Computed values

Formula, Symmetry, Theory, Formation enthalpy [eV atom⁻¹], experimental value
Rb₂Zn₂P₂Cl, "I4/mmm, no. 139", GGA-PBEsol, -0.76, -
MgIn6As4Se4, F-43m, r2SCAN+rVV10, -0.55, -
zinc silicon diarsenide, "Pmc2₁, no. 26", r2SCAN+rVV10, -0.23, ZnSiAs2 (I-42d): formation enthalpy -0.241 eV/atom
SrGd₂ThAs₄, "P2/c, no. 13", r²SCAN, -1.66, -
HXeF, "R3m, no. 160", r2SCAN+rVV10, -0.04, -
SnWMo2O8, Cm, r²SCAN, -2.04, -
ScIn(BO₃)₂, "R3̄, no. 148", r²SCAN, -2.78, -
ordered BeTe₀.₅Se₀.₅, "P4̄m2, no. 115", r2SCAN+rVV10, -0.66, -
AgScTe₂, "P3̄m1, no. 164", r2SCAN+rVV10, -0.93, -
CaY2Sn, P4/mmm, GGA-PBEsol, -0.41, -
Li2Ti3Pd2AuIn3, I-4m2, r²SCAN, -0.47, -
KHf₂Zr₄As₃Te₆, "Cm, no. 8", r²SCAN, -1.21, -
Pd₃SnO₈, "Pmn2₁, no. 31", r²SCAN, -0.79, -
strontium niobium oxynitride, "Ima2, no. 46", r2SCANh, -2.55, -
Ga6MoO12, R-3, r²SCAN, -1.97, -
V₃Ni₂SiO, "Fd3̄m, no. 227", r²SCAN, -1.01, -
Tl5V3O12, C2/c, r2SCAN+U, -1.72, -
ScAlTeO₆, "P312, no. 149", r²SCAN, -2.51, -
Cu₄S₅, "R3m, no. 160", r2SCAN+rVV10, -0.23, -
K₂Hf₃O₆(O₂), "C2/m, no. 12", HSEsol, -2.92, -
CuBe₇B₂, "P4mm, no. 99", r²SCAN, -0.05, -
Tb₄YN₃, "R3̄m, no. 166", r²SCAN, -1.42, -
BaIr₃Al₄, "P4/mmm, no. 123", SCAN, -0.79, -
Sc2TiB4O, R-3m, r²SCAN, -1.57, -
Tm₂CrSbO₇, "Imma, no. 74", r2SCAN+U, -3.01, -
K₂Hg₃Cd₃Po₄Te₃, "P3, no. 143", r2SCAN+rVV10, -0.45, -
HfB2O5, Fdd2, r²SCAN, -2.83, -
Mg2SbN, P2/m, r²SCAN, -0.64, -
TlBiSe2, R-3m, r2SCAN+rVV10, -0.49, -
Ti2NbB6, P6/mmm, r²SCAN, -1.01, -
Mn₂Au, "I4/mmm, no. 139", r²SCAN, -0.34, -
RaHg2Po3, Cmcm, r2SCAN+D4, -0.58, -